DFT results

HSE06 ΔSCF on r2SCAN+rVV10 geometries run on bare β-Si3N4(0001), surface N atom (bonded to 3 Si, and to Si of the adsorbate; 1.5 Å below the adsorbate-free surface's top heavy atom) beside the adsorbed product of the step SiCl3* → SiCl2* + Cl* (earlier: Si2Cl6 dissociates at its bond to SiCl3; SiCl3 = trichlorosilyl), coverage 0.67 per nm² (remark: its lab check passed, but had no case like this; the surface is metastable, as it has a lower form; the product may have lower forms) finished: binding energy E_b of the nitrogen 1s level with respect to the vacuum level of the surface without adsorbates (calibrated to one measured line) = 403.88 eV, N 1s BE shift from the substrate signal = 1.22 eV
PBEsol ΔSCF on r2SCAN+rVV10 geometries run on AlN(10-10), with one NH2 on each top Al and one H on each top N, surface N atom (bonded to 2 H and Al, and to In of the adsorbate; accepting an H bond from N, donating 2 H bonds to N; 0.1 Å above the adsorbate-free surface's top heavy atom) beside intact adsorbed InMe3, coverage 1.08 per nm² (remark: its lab check passed, but had no case like this) finished: binding energy E_b of the nitrogen 1s level with respect to the vacuum level of the surface without adsorbates (calibrated to one measured line) = 402.29 eV, N 1s BE shift from the substrate signal = 1.35 eV
RPBE ΔSCF on r2SCAN+rVV10 geometries run on Ru(0001) with 1 ML of H in fcc sites, N atom (in C8H23N2Si; bonded to H, 2 C and Si) of reacted SiH2(NEt2)2 (turned into C8H23N2Si (with H from the slab, on Ru)), θ = 0.63 nm⁻² (remark: its lab check passed, but had no case like this; other products may be lower) finished: N 1s binding energy (referenced to the Fermi level, calibrated to one measured line) = 400.87 eV
PBEsol ΔSCF on r2SCAN+rVV10 geometries run on non-crystalline HfO2 carrying 6.7 OH per nm² of surface, N atom (in C9H17N2Zr; bonded to 2 C and Zr, and to Hf of the surface) of the adsorbed product of the step O-H* + ZrCp(NMe2)3 → O-Zr(C5H5)(NMe2)2* + HNMe2, θ = 0.84 nm⁻² (remark: its lab check passed, but had no case like this; one small patch, and a learned potential made the glass; the product may have lower forms) finished: binding energy E_b of the nitrogen 1s level with respect to the vacuum level of the surface without adsorbates (calibrated to one measured line) = 402.43 eV
RPBE ΔSCF on r2SCAN+rVV10 geometries run on adsorbate-free Ir (111) facet, N atom (in C6H18N3Ti; bonded to 2 C and Ti, and to Ir of the surface; one of 2 alike) of the adsorbed product of the step Ti(NMe2)4 → Ti(NMe2)3* + NMe2*, θ = 0.98 nm⁻² (remark: its lab check passed, but had no case like this; the product may have lower forms) finished: N 1s binding energy (referenced to the Fermi level, calibrated to one measured line) = 398.61 eV
PBEsol ΔSCF on r2SCAN geometries run on slab of orthorhombic Hf0.5Zr0.5O2 between the (001) faces of two tungsten electrodes, added N atom (bonded to 1 W at 1.90 Å and 2 Zr at 2.11 Å; 1.8 Å into the orthorhombic Hf0.5Zr0.5O2 from the electrode's outer plane that the polarization points away from) at N on O's site (1.8 Å into the orthorhombic Hf0.5Zr0.5O2 from the electrode's outer plane that the polarization points away from) in a stack (remark: atoms' shifts narrowly missed their lab check; one small model of the interface; the oxide's binding energies are probably too high) finished: N 1s BE (vs. E_F, calibrated to one measured line) = 396.35 eV
LAK ΔSCF on r2SCAN geometries run on o-Hf0.5Zr0.5O2 layer with TiN(111) contacts on both sides and a surplus of 5.6 O atoms per nm², added N atom (bonded to 3 Ti at 2.00 to 2.29 Å and 2 Zr at 2.16 to 2.39 Å; 1.4 Å outside the electrode's outer plane that the polarization points away from) at interstitial N (1.4 Å outside the electrode's outer plane that the polarization points away from) in a stack (remark: atoms' shifts narrowly missed their lab check; one small model of the interface; the oxide has a head-to-head domain wall; includes a wider rearrangement of the stack; atoms move off their sites) finished: N 1s BE (vs. E_F, calibrated to one measured line) = 396.43 eV, shift in the nitrogen 1s binding energy from its average in the interior of the electrode in the structure without the defect = -0.47 eV
PBEsol ΔSCF on HSE06 geometries run on all-amorphous HfO2-on-InGaZn4O7 stack, added N atom (bonded to 1 Ga at 1.87 Å, 2 Zn at 1.97 to 2.04 Å and 1 Hf at 2.08 Å; 0.9 Å into the amorphous InGaZn4O7 from the interface) at an O vacancy with added N (charge -1; 0.9 Å into the amorphous InGaZn4O7 from the interface) in a stack (remark: atoms' shifts narrowly missed their lab check; one small model of the interface) finished: N 1s core level to amorphous InGaZn4O7 VBM energy separation (calibrated to one measured peak) = 394.83 eV
r2SCAN ΔSCF on r2SCAN+rVV10 geometries run on bare GaN(10-10), surface N atom (bonded to 3 Ga, and to C of the adsorbate; 0.1 Å below the adsorbate-free surface's top heavy atom) beside intact adsorbed HCOOH, coverage 1.01 per nm² (remark: its lab check passed, but had no case like this; at best metastable, as a reacted form is lower) finished: binding energy E_b of the nitrogen 1s level with respect to the vacuum level of the surface without adsorbates (calibrated to one measured line) = 401.99 eV, N 1s BE shift from the substrate signal = 0.20 eV, N 1s CLS in the initial-state approximation, relative to the substrate peak = -0.33 eV, final-state (screening) contribution to the N 1s binding energy shift from the substrate line = 0.53 eV
HSE06 ΔSCF on r2SCAN+rVV10 geometries run on α-cristobalite SiO2(101) surface with 4.9 single silanol groups per nm², N atom (in a molecule with no bond to the surface; bonded to C and Mo; one of 2 alike) of intact adsorbed Mo(NtBu)2(NMe2)2, θ = 0.61 nm⁻² (remark: its lab check passed, but had no case like this) finished: binding energy E_b of the nitrogen 1s level with respect to the vacuum level of the surface without adsorbates (calibrated to one measured line) = 403.20 eV
r2SCAN ΔSCF on r2SCAN+rVV10 geometries run on adsorbate-free Cu (100) facet, N atom (in C6H18N3Ti; bonded to 2 C and Ti, and to Cu of the surface) of the adsorbed product of the step Ti(NMe2)4 → Ti(NMe2)3* + NMe2*, θ = 0.99 nm⁻² (remark: its lab check passed, but had no case like this; the product may have lower forms) finished: N 1s binding energy (referenced to the Fermi level, calibrated to one measured line) = 398.51 eV
HSE06 ΔSCF on r2SCAN+rVV10 geometries run on (0001)-oriented hexagonal La2O3 with a hydroxylated surface carrying 10.0 OH sites per nm², N atom (in C8H20N2OTa; bonded to 2 C and Ta) of the adsorbed product of the step O-Ta(NtBu)(NEt2)2* + H2O → O-Ta(NtBu)(NEt2)(OH)* + HNEt2 (earlier: Ta(NtBu)(NEt2)3 binds at O-H and loses NEt2 as HNEt2), θ = 0.83 nm⁻² (remark: its lab check passed, but had no case like this; one of several forms of this termination; the surface is metastable, as it has a lower form; the product may have lower forms; a little less sure, as it converged slowly) finished: binding energy E_b of the nitrogen 1s level with respect to the vacuum level of the surface without adsorbates (calibrated to one measured line) = 401.42 eV
HSE06 ΔSCF on r2SCAN+rVV10 geometries run on clean amorphous Al2O3 surface, N atom (bonded to 3 H, and to Al of the surface) of intact adsorbed NH3, θ = 0.90 nm⁻² (remark: one small patch, and a learned potential made the glass) finished: binding energy E_b of the nitrogen 1s level with respect to the vacuum level of the surface without adsorbates (calibrated to one measured line) = 407.77 eV
PBEsol ΔSCF on r2SCAN+rVV10 geometries run on O(2×1)/W(110) with threefold-hollow adsorption at θ_O = 0.5, N atom (in C6H18HfN3; bonded to 2 C and Hf; one of 2 alike) of the adsorbed product of the step Hf(NMe2)4 → Hf(NMe2)3* + NMe2*, θ = 0.88 nm⁻² (remark: its lab check passed, but had no case like this; the product may have lower forms; the hole is probably overscreened in this small cell) finished: N 1s binding energy (referenced to the Fermi level, calibrated to one measured line) = 398.17 eV
PBEsol ΔSCF on r2SCAN+rVV10 geometries run on bare Mo(110), N atom (bonded to H, and to 3 Mo of the surface) of intact adsorbed NH, coverage 0.89 per nm² finished: N 1s binding energy (referenced to the Fermi level, calibrated to one measured line) = 397.48 eV
r2SCAN ΔSCF on r2SCAN+rVV10 geometries run on anatase TiO2(001) hydroxylated to 4.7 terminal OH groups/nm², N atom (in H3N2; bonded to 2 H and N, and to Ti of the surface; accepting an H bond from O) of the adsorbed product of the step OH* + N2H4 → NHNH2* + H2O, θ = 0.78 nm⁻² (remark: the real surface's full reconstruction is left out; the product may have lower forms) finished: binding energy E_b of the nitrogen 1s level with respect to the vacuum level of the surface without adsorbates (calibrated to one measured line) = 406.29 eV
PBEsol ΔSCF on r2SCAN+rVV10 geometries run on distorted cubic TaN(100) without adsorbates, N atom (bonded to 2 C and Sn; N-C 1.45 Å, N-Sn 2.07 Å) of intact adsorbed Sn(NMe2)4, θ = 0.65 nm⁻² (remark: its lab check passed, but had no case like this; the thin slab distorts; the surface is metastable, as it has a lower form; the slab is probably too thin, so it may be 0.4 eV off; at best metastable, as a reacted form is lower; the hole is probably overscreened in this small cell; a charge-transfer final state, so the main line may lie higher) finished: N 1s binding energy (referenced to the Fermi level, calibrated to one measured line) = 398.87 eV, N 1s BE shift from the substrate signal = 0.23 eV
HSE06 ΔSCF run on nitrided SiO2 on 4H-SiC(11-20), N atom (bonded to 1 C at 1.56 Å and 2 Si at 1.77 to 1.80 Å; bonded to the added C; 1.1 Å into the 4H-SiC from the interface) at C on Si's site (charge 0; 2.3 Å into the 4H-SiC from the interface) in a stack (remark: atoms' shifts narrowly missed their lab check; one small model of the interface) finished: N 1s BE (vs. 4H-SiC VBM, calibrated to one measured line) = 396.51 eV
PBEsol ΔSCF on r2SCAN+rVV10 geometries run on non-crystalline InGaZnO4 carrying 6.9 OH per nm² of surface, N atom (in C12H29N3Ta; bonded to C and Ta) of the adsorbed product of the step O-H* + Ta(NtBu)(NEt2)3 → O-Ta(NtBu)(NEt2)2* + HNEt2, θ = 0.86 nm⁻² (remark: its lab check passed, but had no case like this; one small patch, and a learned potential made the glass; the surface is metastable, as it has a lower form; the product may have lower forms) finished: binding energy E_b of the nitrogen 1s level with respect to the vacuum level of the surface without adsorbates (calibrated to one measured line) = 401.23 eV
PBEsol ΔSCF on r2SCAN+rVV10 geometries run on a-Si2N2O terminated by NH2 (1.7 nm⁻²), OH (3.4 nm⁻²) and NH (3.4 nm⁻²), N atom (bonded to 2 C and Hf; accepting an H bond from N; one of 4 alike) of intact adsorbed Hf(NMe2)4, θ = 0.85 nm⁻² (remark: its lab check passed, but had no case like this; one small patch, and a learned potential made the glass; the surface is metastable, as it has a lower form) finished: binding energy E_b of the nitrogen 1s level with respect to the vacuum level of the surface without adsorbates (calibrated to one measured line) = 402.68 eV, N 1s BE shift from the substrate signal = 0.39 eV
PBEsol ΔSCF on r2SCAN+rVV10 geometries run on Si(100)-(2×1), with one OH and one H on each dimer, and every OH on the same side of the row, N atom (bonded to 2 C and Al; accepting an H bond from O) of intact adsorbed Al(NMe2)3, coverage 0.85 per nm² (remark: its lab check passed, but had no case like this; the surface is metastable, as it has a lower form; at best metastable, as a reacted form is lower) finished: binding energy E_b of the nitrogen 1s level with respect to the vacuum level of the surface without adsorbates (calibrated to one measured line) = 402.55 eV
r2SCAN ΔSCF on r2SCAN+rVV10 geometries run on non-crystalline Ta2O5 carrying 4.7 OH per nm² of surface, N atom (in C4H13N2OTi; bonded to 2 C and Ti) of the adsorbed product of the step O-Ti(NMe2)3* + H2O → O-Ti(NMe2)2(OH)* + HNMe2 (earlier: Ti(NMe2)4 binds at O-H and loses NMe2 as HNMe2), θ = 0.79 nm⁻² (remark: its lab check passed, but had no case like this; one small patch, and a learned potential made the glass; the surface is metastable, as it has a lower form; the product may have lower forms) finished: binding energy E_b of the nitrogen 1s level with respect to the vacuum level of the surface without adsorbates (calibrated to one measured line) = 402.87 eV
PBEsol ΔSCF on r2SCAN+rVV10 geometries run on bare Ge(100) in the p(2×2) buckled-dimer reconstruction, N atom (bonded to 2 C and Ti; one of 2 alike) of intact adsorbed Ti(NMe2)4, θ = 0.78 nm⁻² (remark: its lab check passed, but had no case like this; less sure, as electrons probably drifted into a level that the hole pulls down) finished: binding energy E_b of the nitrogen 1s level with respect to the vacuum level of the surface without adsorbates (calibrated to one measured line) = 403.08 eV
HSE06 ΔSCF on r2SCAN+rVV10 geometries run on hydroxylated (-111) face of monoclinic-phase ZrO2 bearing 4.5 bridging OH groups per square nanometer, N atom (in C4H13HfN2O; bonded to 2 C and Hf, and to Zr of the surface) of the adsorbed product of the step O-Hf(NMe2)3* + H2O → O-Hf(NMe2)2(OH)* + HNMe2 (earlier: Hf(NMe2)4 binds at O-H and loses NMe2 as HNMe2), θ = 0.75 nm⁻² (remark: its lab check passed, but had no case like this; the product may have lower forms) finished: binding energy E_b of the nitrogen 1s level with respect to the vacuum level of the surface without adsorbates (calibrated to one measured line) = 402.75 eV
PBEsol ΔSCF on r2SCAN+rVV10 geometries run on (0001) face of wurtzite-structure ZnO after hydroxylation, carrying 5.6 OH bridges per nm², N atom (in H8NSi3; bonded to 3 Si, and to Zn of the surface) of reacted trisilylamine (split into H8NSi3 (on O and Zn) and H (on Zn)), θ = 0.92 nm⁻² (remark: its lab check passed, but had no case like this; the slab has an unscreened polarization field; the slab's own field lowers the top's lines by roughly 0.2 eV against the substrate's; other products may be lower) finished: binding energy E_b of the nitrogen 1s level with respect to the vacuum level of the surface without adsorbates (calibrated to one measured line) = 401.35 eV
PBEsol ΔSCF on r2SCAN+rVV10 geometries run on hydroxylated bixbyite In2O3(111) surface with 3.4 bridging OH groups per nm², N atom (in C6H18N3Ti; bonded to 2 C and Ti) of the adsorbed product of the step O-H* + Ti(NMe2)4 → O-Ti(NMe2)3* + HNMe2, θ = 0.56 nm⁻² (remark: its lab check passed, but had no case like this; the product may have lower forms) finished: binding energy E_b of the nitrogen 1s level with respect to the vacuum level of the surface without adsorbates (calibrated to one measured line) = 402.72 eV
r2SCAN ΔSCF on r2SCAN+rVV10 geometries run on OH/H-terminated Si0.5Ge0.5(100) (OH on Si and H on Ge of each dimer, alternating sides along the row), N atom (bonded to 2 C and Hf, and to Si of the surface) of intact adsorbed Hf(NMe2)4, θ = 0.82 nm⁻² (remark: its lab check passed, but had no case like this; one random arrangement of the alloy; at best metastable, as a reacted form is lower) finished: binding energy E_b of the nitrogen 1s level with respect to the vacuum level of the surface without adsorbates (calibrated to one measured line) = 403.49 eV